Crystal, Symmetry, Functional, Vibrational free energy (50 K) [meV/atom], Vibrational free energy (100 K) [meV/atom], Vibrational free energy (200 K) [meV/atom], Vibrational free energy (298 K) [meV/atom], Vibrational free energy (600 K) [meV/atom], Vibrational free energy (1000 K) [meV/atom]
Zr5Sb3As, P63/mcm, r2SCAN, 27, 23, 3, -29, -170, -416
PdRb2F6, P63mc, r2SCAN, 45, 41, 22, -5, -129, -351
YVO4, I41/amd, r2SCAN, 72, 71, 62, 46, -38, -205
SrTe2, I4/mcm, r2SCAN+rVV10, 16, 8, -23, -66, -242, -536
BaPb2C2O6F2, R-3m, r2SCAN+rVV10, 79, 76, 61, 38, -66, -256
ScYF6, Fm-3m, r2SCAN, 46, 43, 28, 3, -113, -324
Ga4Co5Mn, P4/mmm, r2SCAN, 37, 35, 21, -3, -119, -332
C4H8MnN2O6, C2/c, r2SCAN+U+rVV10, 188, 187, 179, 166, 104, -18
Mg2SeS, R-3m, r2SCAN, 36, 34, 19, -6, -126, -344
CrMnK3O8, R3m, r2SCAN, 65, 62, 46, 23, -86, -284
VFe2Si, Fm-3m, r2SCAN, 49, 48, 38, 20, -76, -262
Bi2ZnCaBa, Cmc21, r2SCAN+rVV10, 17, 9, -22, -65, -240, -532
La2NiCoO6, R-3, r2SCAN+U, 58, 56, 46, 28, -65, -245
TiLu2O5, Pnma, r2SCAN, 65, 64, 54, 37, -51, -223
Ca2CdP2, Cmc21, r2SCAN, 33, 30, 12, -16, -145, -375
MgLi6Cl8 Suzuki phase, -, r2SCAN, 36, 33, 18, -8, -130, -350